Calculations on a (10-10) film of Pd6InBi2 (thickness t ≈ 13 Å (ordered-cell indices)) with SCAN+rVV10 yield a vacuum work function of 4.51 eV.
Calculations on AlIn4As2Sb3 (#8) with PET-MAD-S 1.6+D3(BJ) (machine-learned potential) yield a bulk elastic modulus of 51 GPa.
Calculations on the point defect Ag_Si in α-diplatinum silicide (substitution level 1/8) with r2SCAN+SOC yield a density of states N(E) averaged over approximately EF ± 0.4 eV of 0.258 states/eV per atom.
With r2SCAN+SOC, we obtain for the point defect Pd_Ir in Sr2Ca6Ir (#225) (substitution level 1/4) a density of states N(E) averaged over approximately EF ± 0.4 eV of 0.886 states/eV per atom.